Calculated properties

r²SCAN+rVV10 run on AlN(10-10), with one NH2 on each top Al and one H on each top N, after adsorbing 6.5 HF per nm², 0.93 nm² supercell (remark: from a provisional projection) finished: mean H-N ICOHP (added H bonded to 1 N) = -9.19 eV, mean H-N bond order ICOBI (added H bonded to 1 N) = 0.89
r²SCAN+rVV10 run on aminated monoclinic HfO2(001) (3.8 bridging NH2/nm², 3.8 bridging OH/nm²) after adsorption of 3.8 HF/nm², 1.05 nm² supercell (remark: a rebuilt layer, which a real surface needn't reach; from a provisional projection; the starting surface has a lower form) finished: mean H-N ICOHP (added H bonded to 1 N) = -8.86 eV, mean H-N bond order ICOBI (added H bonded to 1 N) = 0.85